{"compound": "free-standing TiO₂(001) thin film (rutile, P42/mnm, 10 cation layers)", "system": "(2×2) surface cell of 84 Å², 4 HCl adsorbed per side", "method": "LDA on r²SCAN+rVV10 geometries", "remark": "not checked against measurements; sensitive to the arrangement of H", "magnitude of the vacuum-level offset between the two faces [eV]": 0.02}
{"compound": "bare Ru(0001) surface", "system": "reaction Hf(NMe2)4 → Hf(NMe2)3* + NMe2* (Hf(NMe2)4 = tetrakis(dimethylamido)hafnium) at a full inhibitor layer of benzotriazole (bound by benzotriazole → C6H5N3*; 1.9 per nm²), lateral cell area: 1.57 nm²", "method": "r²SCAN+rVV10", "remark": "an unconfirmed saddle", "TS bond length of the reacting Hf–N pair [angstrom]": 3.09, "TS bond length of the reacting Hf–Ru pair [angstrom]": 3.36, "TS bond length of the reacting N–Ru pair [angstrom]": 2.09}
{"compound": "Zn-Ta codoped zincblende GaN with 4.17% and 2.08% of the cations replaced, respectively", "system": "zero stress, one Ga₄₅Zn₂TaN₄₈ special quasirandom structure (SQS)", "method": "LDA", "remark": "not checked against measurements", "a-axis lattice constant [angstrom]": 4.468}
{"compound": "β-Si3N4(0001) with 6.0 NH2 and 6.0 NH per nm²", "system": "reaction Hf-N-H* + BCl3 → Hf-N-BCl2* + HCl (next cycle's ligand exchange; following N-H* + HfCl4 → N-HfCl3* + HCl and then N-HfCl3* + NH3 → N-HfCl2(NH2)* + HCl and then N-HfCl2(NH2)* + NH3 → N-HfCl(NH2)2* + HCl and then N-HfCl(NH2)2* + NH3 → N-Hf(NH2)3* + HCl; the grafted Hf is bonded to one N and two NH2 of the surface), 1.50 nm² cell", "method": "ωB97M-V//r²SCAN+rVV10", "remark": "r2SCAN+rVV10 missed its lab check on barriers", "ΔE‡ (from an intermediate) [eV]": 0.81, "saddle-point energy relative to the separated reactants [eV]": -1.82, "reverse activation energy from an intermediate [eV]": 1.24, "overall kinetic barrier for reaction and desorption (largest cumulative climb between any state and a later one) [eV]": 1.28}
{"compound": "reaction Si₂H₆* + Cl* → SiH₃SiH₂* + HCl* on the Co/Si-terminated CoSi(100) surface", "method": "optB88-vdW//rev-vdW-DF2", "remark": "not checked against measurements", "reaction energy with each species adsorbed separately [eV]": 0.55}
{"compound": "bare NiSi(010) slab cut from the Pnma cell with b as its shortest edge", "system": "reaction MoOCl4 → MoOCl3* + Cl*, 1.13 nm² surface unit cell, gas-phase pressure of 10 Pa", "method": "transition-state theory on rev-vdW-DF2//r²SCAN+rVV10", "remark": "this method missed its lab check on sticking probabilities; a structure isn't fully relaxed; the path was followed in a higher electronic state; the product can fall back, so it assumes a further step that takes 1 s; the slab has a lower form", "log10(net TOF / s⁻¹) at 150 °C, without competing reactions": 4.2, "log10(net TOF / s⁻¹) at 250 °C, without competing reactions": 4.0, "log10(net TOF / s⁻¹) at 350 °C, without competing reactions": 3.6, "log10(net TOF / s⁻¹) at 450 °C, without competing reactions": 3.2}
{"compound": "Se-site Br in free-standing InSe single layer", "method": "rev-vdW-DF2", "stable charge state at midgap Fermi level [e]": 1}
{"compound": "amorphous In-Ga-Zn oxide (In:Ga:Zn = 4:2:3)", "system": "O atom (bonded to 3 In and 1 Zn; 2.90 Å from the defect) at an O vacancy holding one H (charge +1; as H on metal; the missing O was bonded to 1 In, 1 Ga and 2 Zn; nearest metals Zn at 1.8 Å, Zn at 2.1 Å, In at 2.5 Å, Ga at 2.9 Å and Zn at 3.4 Å)", "method": "r2SCAN", "remark": "not checked against measurements; a learned potential made the glass; without the cell's charged background, about 0.2 eV higher per unit of positive charge; with the core hole its sign may differ", "O 1s binding energy shift in the initial-state approximation, relative to the O mean in the pristine film [eV]": -0.28, "change in the atom's initial-state O 1s binding energy on introducing the defect [eV]": 0.06}
{"compound": "tetragonal (P42/nmc) ZrO2 with Ca on 3.12% of the cation sites and Mo on 3.12% of the cation sites", "system": "stress-free, one quasi-random Zr30CaMoO64 cell", "method": "r²SCAN+rVV10", "remark": "not checked against measurements", "B_H [GPa]": 185, "shear modulus (Voigt–Reuss–Hill average) [GPa]": 66}
{"compound": "a-InGaZnO₄", "system": "Ga atom (bonded to 4 O; 3.97 Å from the defect) at an O vacancy (charge +2; the missing O was bonded to 3 In and 1 Ga; nearest metals Ga at 2.1 Å, In at 2.3 Å, In at 2.4 Å, In at 2.5 Å and Zn at 3.1 Å)", "method": "LAK on r²SCAN geometries", "remark": "such values missed their lab check; a learned potential made the glass; includes a lasting rearrangement of the glass", "nuclear quadrupole coupling constant C_Q of ⁷¹Ga [MHz]": 13.8}
{"compound": "reaction CpH* → (Cp)* + H* on Si-terminated hexagonal MoSi2(10-11)", "method": "RPBE//rev-vdW-DF2", "remark": "not checked against measurements", "reaction energy with each species adsorbed separately [eV]": 0.34}
{"compound": "Si(100)(2×1)-H, one H atop each dimer atom", "system": "etch step (*Si)2(*SiH)SiH + HF(g) + H2O(g) → (*Si)2SiHF + *SiH2 + H2O(g) (HF breaking the Si-Si dimer bond, with H2O as the proton's relay), lateral cell area of 1.18 nm²", "method": "transition-state theory on rev-vdW-DF2//r²SCAN+rVV10", "remark": "r2SCAN+rVV10 missed its lab check on barriers", "log10 of the rate constant (s⁻¹) from the adsorbed state at 25 °C": -9.0, "log10 of the rate constant (s⁻¹) from the adsorbed state at 250 °C": -0.6, "log10 of the rate constant (s⁻¹) from the adsorbed state at 600 °C": 3.8}
{"compound": "[TiO(C₂H₄NO₂)(OH)₂(H₂O)]⁻(aq)", "system": "octahedral, singlet, ligand bound by 1 amine N and 1 carboxyl O; ligand, in any protonation state: glycinate", "method": "ωB97M-V/SMD//B3LYP-D4 with 12 explicit outer waters", "intrinsic atomic orbital charge summed over the explicit outer waters [e]": -0.30}
{"compound": "Se vacancy near the interface of h-BN on monolayer WSe2", "system": "1.6 Å into the monolayer WSe2 from interface 2, at a site bonded to 3 W, Fermi level at the VBM of monolayer WSe2, against trigonal Se", "method": "HSE06+D3(BJ)", "remark": "one site in one model; not converged with the cell's size; not checked against measurements", "formation energy of the defect with charge q = 0 [eV]": 3.61, "formation energy of the defect with charge q = -1 [eV]": 4.87}
{"compound": "Ta", "space_group": "Im-3m, no. 229", "system": "substitutional Au impurity", "method": "RPBE + defect scattering theory", "dρ_0/dc (c → 0) [μΩ cm per at.%]": 3.92}
{"compound": "HF adsorbed on GaN(0001), with H on three in four of the top Ga atoms", "system": "non-dissociative adsorption, θ = 0.95 nm⁻²", "method": "HSE06-D3//r²SCAN+rVV10", "remark": "not checked against measurements; the slab has an unscreened polarization field", "adsorbate binding energy E_b (more negative = stronger binding) [eV]": -0.75}
{"compound": "Si₀.₅Ge₀.₅(100)-(2×1), one H per dimer atom, with 0.8 H per nm² then replaced by F", "system": "lateral cell area of 1.23 nm²", "method": "r²SCAN+rVV10", "remark": "one random arrangement of the alloy", "pre-modification mean Bader charge of surface Si that becomes bonded to 1 added F [e]": 0.76, "avg. Bader partial charge, surface Si carrying 1 added F, after modification [e]": 0.90, "average length of intact back bonds to Ge and Si before modification, for surface Si that bonds to 1 added F [angstrom]": 2.389, "bond distance averaged over the intact back bonds from surface Si carrying 1 added F to its Ge and Si neighbors, after modification [angstrom]": 2.390}
{"compound": "a free-standing (-201) film of 8 cation layers cut from θ (C2/m) Al2O3", "system": "indexed on a 11.8 × 2.9 × 5.6 Å cell, bare", "method": "r²SCAN+rVV10", "remark": "not checked against measurements", "surface energy σ (mean of both faces) [J m⁻²]": 1.64, "energy relative to the bulk α (corundum, R-3c) phase [meV per cation]": 339.2, "energy of the crystal that it was cut from relative to the bulk α (corundum, R-3c) phase [meV per cation]": 76.9, "magnitude of the vacuum-level offset between the two faces [eV]": 0.00}
{"compound": "amorphous InGaZnO_x (In/Ga/Zn molar ratio 1/1/4)", "system": "In atom (bonded to 5 O; 3.80 Å from the defect) at an O vacancy (charge +2; the missing O was bonded to 2 In and 2 Zn; nearest metals Zn at 2.4 Å, In at 2.4 Å, In at 2.4 Å, Zn at 2.9 Å and Zn at 3.4 Å)", "method": "LAK on r²SCAN geometries", "remark": "such values missed their lab check, which had only other elements; a learned potential made the glass", "¹¹⁵In NQCC (C_Q) [MHz]": -249}
{"compound": "intermediate in the aqueous cleavage of the Si-Si bond of SiH2(OH)-SiH(SiH3)2 (a cluster model of silicon) by OH⁻", "system": "3 further explicit waters, etchant at 1 mol/L, direct path with no adduct; at this point: with the bond broken and a new group on the center", "method": "B3LYP-D4/C-PCM", "d(Si–Si) for the bond to the leaving group [angstrom]": 4.164}
{"compound": "Al(CH3CH(CH2)CH3)2(CH3O) adsorbed on Al-terminated Al3Ta(110)", "method": "detailed balance with unit sticking on r²SCAN+rVV10//rev-vdW-DF2", "remark": "the same calculation in rev-vdW-DF2 missed its lab check on binding energies; a bond is so stretched that an adsorbate may be little more than its pieces; some starts fell apart, so it may be short-lived", "lg(k_des/s⁻¹) at T = 200 °C": -7.4, "lg(k_des/s⁻¹) at T = 300 °C": -2.8, "lg(k_des/s⁻¹) at T = 400 °C": 0.4}
{"compound": "a-Ga₂O₃", "system": "O atom (bonded to 3 Ga; 3.36 Å from the defect) at an O vacancy holding one H (charge +1; as H on metal; the missing O was bonded to 3 Ga; nearest metals Ga at 1.7 Å, Ga at 2.0 Å, Ga at 2.0 Å, Ga at 2.9 Å and Ga at 3.1 Å)", "method": "HSE06 on r²SCAN geometries", "remark": "such values missed their lab check; a learned potential made the glass", "¹⁷O C_Q [MHz]": 5.87}
{"compound": "an isolated pair of neutral K and Rb atoms", "system": "lowest electronic state found, spin-unrestricted", "method": "scalar-relativistic r²SCAN", "total spin squared ⟨S²⟩ at an interatomic distance of 2 Å": 0.00, "total spin squared ⟨S²⟩ at an interatomic distance of 2.2 Å": 0.00, "total spin squared ⟨S²⟩ at an interatomic distance of 2.4 Å": 0.00, "total spin squared ⟨S²⟩ at an interatomic distance of 2.6 Å": 0.00, "total spin squared ⟨S²⟩ at an interatomic distance of 2.8 Å": 0.00, "total spin squared ⟨S²⟩ at an interatomic distance of 3 Å": 0.00}
{"compound": "alpha-quartz SiO₂", "system": "Be-for-Si substitution, charge -1, spin 1/2, about C1 symmetry, nucleus: Si with 4 O at 1.61 to 1.62 Å, 1.61 Å from the atom with the most spin", "method": "HSE06", "site spin magnetisation (Voronoi-cell integration) [electrons]": 0.002, "s-orbital spin population in the atom's PAW sphere [electrons]": -0.002, "N_p↑ − N_p↓ in the atom's PAW sphere [electrons]": -0.003, "d-orbital spin population in the atom's PAW sphere [electrons]": 0.005}